DFT results

When CdLuNO (Pmma) is calculated with DFT-PBEsol, the theoretical band gap is 0.5 eV.